{"compound": "Li2EuGeSe4", "space_group": "I-42m", "method": "DFT-HSE06", "calculated E_gap [eV]": 1.80}
{"compound": "BiSc2Te", "space_group": "Pbcm, orthorhombic", "method": "r2SCAN with the coupling to phonons", "γ (r2SCAN) [mJ/(mol K²)]": 5.55}
{"compound": "Y5Se7", "space_group": "C2/m, monoclinic", "method": "DFT-PBEsol", "average volume per atom [Å3/atom]": 25.1}
{"compound": "InScTe2", "space_group": "R-3m, rhombohedral", "method": "r2SCAN+rVV10", "formation energy [eV atom⁻¹]": -0.99}
{"compound": "Ba3RhC3N3", "space_group": "P6_3/m, hexagonal", "method": "phonons at Γ and the response to a field (r2SCAN)", "static relative permittivity supplied to AMSET": 13.7, "effective polar optical phonon energy ħω_po [meV]": 29}
{"compound": "Mn2Y2Si2C", "space_group": "C2/m, monoclinic", "method": "DFT-r2SCAN", "volumetric mass density [g cm⁻³]": 5.12, "energy relative to competing phases [meV per atom]": -37, "energy of cohesion [eV atom⁻¹]": 5.18, "DOS at EF [per eV per atom]": 0.46}
{"compound": "La2Sn2O7", "space_group": "Fd-3m", "system": "temperature: 300, mass of: La, mass: 175.0", "method": "Boltzmann equation in r2SCAN, with La's mass set to 175", "average lattice thermal conductivity at 300 K (BTE, r2SCAN) with the atomic mass of one element changed [W/(m K)]": 6.94, "lattice thermal conductivity along the most conductive direction at 300 K (BTE, r2SCAN, atomic mass of one element changed) [W/(m K)]": 6.94, "minimum over directions of the lattice thermal conductivity κl at 300 K from r2SCAN Boltzmann transport with mass substitution on one element [W/(m K)]": 6.94, "κL,max/κL,min at 300 K (r²SCAN, BTE, mass of one element modified)": 1.00, "mean phonon thermal conductivity of the isotopically pure crystal at 300 K from the Boltzmann transport equation in r2SCAN, with the mass of one element altered [W/(m K)]": 6.96, "mean relative phonon linewidth at 300 K (BTE, r2SCAN, one element's mass changed) [%]": 2.00}
{"compound": "SrPa2O6", "space_group": "P-3m1", "system": "(01-11) surface", "method": "r2SCAN+rVV10", "γ_surf [J/m^2]": 0.97}